Calculated properties

formula & space group & system & theory & minimum optical phonon frequency ω_min at the Γ point (imaginary modes negative) [cm^-1] \\
\hline
tetragonal CaMgV2P4 & #123 & - & MACE-MPA-0 (machine-learned potential) & -87.53 \\
monoclinic Cs2Sn4Cl5Br5 & #8 & - & PET-OMAD-S (machine-learned potential) & 16.13 \\
NbSe2 (niobium diselenide) & - & 2D sheet, biaxial strain ε_∥ = +2.4% & DFT (PBE) & 116.5 \\
hexagonal LaHg2 & #191 & (0001)-plane biaxial strain: -3% & PET-OMat-S (machine-learned potential) & 32.40 \\
orthorhombic Fe3CoPdCu & #38 & - & PET-OMat-S (machine-learned potential) & 132.9 \\
tetragonal LaSi2TaO8 & #119 & under 5 GPa & DFT (PBEsol) & 49.74 \\
rutile-type tungsten dioxide & - & - & PET-MAD-S 1.6 (machine-learned potential) & 148.8 \\
Rh2O3 & R-3c & +3% biaxial strain in the (0001) plane & DFT (PBEsol) & 195.2 \\
orthorhombic CdZnSeTe & #25 & - & DFT (PBE) & 45.60 \\
cubic PtCuIn & #216 & - & DFT (r2SCAN) & 111.5 \\
orthorhombic Ti4Si3Ge & #47 & - & PET-OMat-S (machine-learned potential) & -69.15 \\
tetragonal GeSi5 & #119 & under biaxial strain of -2.25% in the (001) plane, other dimensions fixed & SevenNet-0 (machine-learned potential) & 116.7 \\
tetragonal AgCu11Al4 & #115 & - & PET-OMAD-S (machine-learned potential) & 69.75 \\
WNb3 & P2/m & - & DFT (PBEsol) & 136.8 \\
HfSTe & - & 2D sheet & PET-MAD-S 1.6 (machine-learned potential) & 95.97 \\
hexagonal LaRu3SiSb & #187 & - & PET-OMAD-S (machine-learned potential) & 50.63 \\
rhombohedral Cd2SeTe & #160 & (0001)-plane biaxial strain: +1% & PBE+D3(BJ) & 27.94 \\
PbSc2Te4 & - & 2D sheet & PET-MAD-S 1.6 (machine-learned potential) & 34.19 \\
In2GaAs3 & Imm2 & +2.25% shear strain between [001] and [100] & DFT (PBE) & 51.85 \\
trigonal LaYTe3 & #156 & - & MACE-MPA-0 (machine-learned potential) & 46.39 \\
rock-salt vanadium monocarbide & - & (001)-plane biaxial strain: +2% & DFT (PBEsol) & 508.0 \\
rhombohedral Li2BiSbO6 & #146 & - & PET-MAD-S 1.6+D3(BJ) (machine-learned potential) & 175.7 \\
rock-salt lanthanum phosphide & #225 & (001)-plane biaxial strain: -1.2% & PET-OMat-S (machine-learned potential) & 122.9 \\
Heusler LuAu2In & - & - & DFT (PBE) & 68.86 \\